Simulation summary

zinc-blende gallium phosphide in F-43m, No. 216, neutral Ga-on-P antisite defect ($\mathrm{Ga_{P}}$), simulation box of 32 atoms by RPBE (remark: doubtful: the moment doesn't fit the electron count, so bands are partly filled on this k-mesh) → net spin moment of the cell 0.889 μB, largest spin moment on one atom 0.112 μB
Li2CuMoWO8 in P1, neutral Cu-on-Li antisite (site 2 of 2), 26-atom cell by PBE → net spin moment of the cell 2 μB, largest spin moment on one atom 0.455 μB
Hf$_{2}$IrAgSn$_{2}$ in R3m, No. 160, neutral Hf self-interstitial ($\mathrm{Hf_{i}}$), simulation box of 24 atoms by SCAN (remark: doubtful) → net spin moment of the cell 2 μB
HfZr$_{3}$O$_{8}$ in Pmm2, No. 25, vanadium substitutional on Zr (site 1 of 2), 1 out of 6 by PBEsol → net spin moment of the cell 0.999 μB, largest spin moment on one atom 0.931 μB
GeSb$_{2}$Se$_{4}$, As substitutional on Se ($\mathrm{As_{Se}}$) (next to 3 Ge) in a sheet, 1 out of 16 by r²SCAN (remark: doubtful: the moment doesn't fit the electron count, so bands are partly filled on this k-mesh) → net spin moment of the cell 0.778 μB, largest spin moment on one atom 0.119 μB
GaAlO$_{3}$ in P1, No. 1, neutral Ga-site vacancy ($\mathrm{V_{Ga}}$) (6-fold site), simulation box of 30 atoms by PBEsol → net spin moment of the cell 2.999 μB, largest spin moment on one atom 0.414 μB
Pb2TiSnO6 in I4mm, F substituting for O (next to 1 Sn), 8.33% F by PW91 → net spin moment of the cell 1 μB, largest spin moment on one atom 0.226 μB
Na$_{2}$Cu$_{2}$TeO$_{6}$ in C2/m, No. 12, Ta substitutional on Te ($\mathrm{Ta_{Te}}$), 1 out of 4 by r²SCAN → net spin moment of the cell 1 μB, largest spin moment on one atom 0.649 μB
CdZn$_{2}$S$_{3}$ in R3, No. 146, P substitutional on S ($\mathrm{P_{S}}$) (site 4 of 4), 1 out of 12 by LDA (remark: doubtful) → net spin moment of the cell 0.472 μB, largest spin moment on one atom 0.208 μB
Mg$_{2}$Zn$_{3}$O$_{5}$ in R-3m, No. 166, Ag substitutional on Zn ($\mathrm{Ag_{Zn}}$) (site 2 of 2), 1 out of 12 by r²SCAN → net spin moment of the cell 1 μB, largest spin moment on one atom 0.362 μB
GaAlB$_{4}$N$_{6}$ in Cm, No. 8, Zn substitutional on Al ($\mathrm{Zn_{Al}}$), 1 out of 6 by r2SCAN+rVV10 (remark: doubtful: the moment doesn't fit the electron count, so bands are partly filled on this k-mesh) → net spin moment of the cell 0.762 μB, largest spin moment on one atom 0.100 μB
InGa$_{3}$SeS$_{3}$ in P3m1, No. 156, I substitutional on Se ($\mathrm{I_{Se}}$), 1 out of 4 by LDA (remark: doubtful) → net spin moment of the cell 0.000 μB, largest spin moment on one atom 0.000 μB